formula	symmetry	functional	remark	formation energy [eV per atom]
HgCd<sub>2</sub>S<sub>2</sub>Se	No. 119	LDA	-	-0.47
AlGe	No. 36	TM	doubtful: it includes the strain energy of another functional's geometry	0.14
Zr<sub>2</sub>TiRh	No. 123	AM05	-	-0.38
Ba4RhAsBrCl	P2/m	r²SCAN+D3(BJ)	-	-1.62
In<sub>4</sub>P<sub>3</sub>Sb	No. 121	N12	-	-0.12
Cs<sub>2</sub>ZnSnCl<sub>6</sub>	No. 225	PBEsol	-	-1.53
LiCu<sub>3</sub>TiTe<sub>4</sub>	No. 215	rSCAN	doubtful: it includes the strain energy of another functional's geometry	-0.55
BaGa<sub>2</sub>S<sub>2</sub>Te<sub>2</sub>	No. 66	PET-MAD-S 1.6 (machine-learned potential)	-	-1.17
Ag<sub>2</sub>ZnSiS<sub>2</sub>Se<sub>2</sub>	No. 5	PBEsol	-	-0.40
K2PbZrTe4	P2/m	HSE06	-	-1.00
CdHgZn4Se2Te4	C2	PBEsol	-	-0.40
Sc<sub>6</sub>HfZrCu<sub>4</sub>	No. 139	r2SCAN	-	-0.18
SrCaPt<sub>2</sub>Cd	No. 44	r²SCAN+SOC	-	-0.81
Mg<sub>2</sub>ScAu	No. 99	PET-OMat-S (machine-learned potential)	-	-0.41
TiPdCuIn	No. 216	LDA	-	-0.42
HfW<sub>2</sub>N<sub>2</sub>	No. 71	r²SCAN+rVV10	-	-0.71